First-principles data

[transition-state theory on rev-vdW-DF2//r2SCAN+rVV10 (no better than guessing on published processes)] bare Ru(0001) versus α-cristobalite SiO2(101) with 4.9 Cl per nm², initial uptake of RuO4 with no inhibitor, precursor at 10 Pa (remark: this method missed its lab check on sticking probabilities; first steps on ideal surfaces, not a film's selectivity; the limits are for a further step that takes 1 s or no time; this approach missed its lab check on selectivity; uptake on Ru(0001) may be too high): lower limit of log10 of the uptake rate on Ru(0001) over that on chlorinated cristobalite (150 °C) = 17.2, lower limit of log10 of the uptake rate on Ru(0001) over that on chlorinated cristobalite (250 °C) = 14.6, lower limit of log10 of the uptake rate on Ru(0001) over that on chlorinated cristobalite (350 °C) = 12.9, upper limit of log10 of the uptake rate on Ru(0001) over that on chlorinated cristobalite (150 °C) = 21.2, upper limit of log10 of the uptake rate on Ru(0001) over that on chlorinated cristobalite (250 °C) = 20.2, upper limit of log10 of the uptake rate on Ru(0001) over that on chlorinated cristobalite (350 °C) = 19.6